crystal; symmetry; functional; result
Ca4Te2SeS; P2/m; r2SCAN+rVV10; bulk modulus B_0 49 GPa
Ni₄GaSi; Pmc2₁; r²SCAN; "N_3d(E_F) of Ni in states/(eV·Ni atom) 0.38; N_4s(E_F) of Ga in states/(eV·Ga atom) 0.020; N_4p(E_F) of Ga in states/(eV·Ga atom) 0.18; N_3p(E_F) of Si in states/(eV·Si atom) 0.19"
SrPdVO₅; P-1; r²SCAN; cell volume per atom 13.5 A^3/atom
CoPdPtAu; P4mm; r²SCAN; "ω_p 5.05 eV; root mean square (RMS) electron velocity on the Fermi surface 5.30 ×10⁵ m/s; ρ_0 × λ 11.0 ×10⁻¹⁶ Ω m²; minimum plasma frequency 3.28 eV; ħω_p (max) 5.73 eV; resistivity–mean free path product along the best axis 8.54 ×10⁻¹⁶ Ω m²"
Ba₂AlPaS₆; Fm-3m; HSE06; "theoretical minimum direct energy gap 2.59 eV; theoretical band gap with SOC 2.29 eV; theoretical smallest direct gap including spin–orbit coupling (SOC) 2.48 eV"
Na₂CdSnSe₂S₂; C2; r2SCAN+rVV10; "mean Na Bader volume 9.8 Å3; mean Cd Bader volume 18.8 Å3; mean Sn Bader volume 18.5 Å3; mean Se Bader volume 36.3 Å3; mean S Bader volume 32.7 Å3"
BaCaV2O7; Pnma; r²SCAN; "shear modulus 23.4 GPa; E-modulus 61.5 GPa; Poisson's ratio σ 0.31; density ρ 3.91 g/cm3; incompressibility K 53.9 GPa; universal elastic anisotropy index 0.21"
La₂Be₂SiO₇; P-42₁m; r²SCAN; "m_e* in the ab plane 10 mₑ; electron m* (∥ c) 7.9 mₑ"